Calculated properties

crystal	system	theory	remark	lower bound on log10(r_uptake on Ru(0001) / r_uptake on SiOCH) at 150 °C	upper estimate of log10 of the uptake rate on Ru(0001) relative to SiOCH at 150 °C
bare Ru(0001) versus methylated amorphous SiO2 (a model of SiOCH), with 2.8 Si-CH3 and 1.4 OH per nm²	initial uptake of bis(ethylcyclopentadienyl)ruthenium after the inhibitor butylphosphonic acid (100 Pa; a layer with a one-molecule gap in each cell wherever it stays, which leaves SiOCH with none), precursor at 10 Pa	transition-state theory on rev-vdW-DF2//r2SCAN+rVV10 (no better than guessing on published processes)	this method missed its lab check on sticking probabilities; first steps on ideal surfaces, not a film's selectivity; one patch of a glass that a learned potential made; the limits are for a further step that takes 1 s or no time; the slab may have a lower form; this approach missed its lab check on selectivity; uptake on Ru(0001) is rough; uptake on SiOCH may be too high	-3.3	-0.3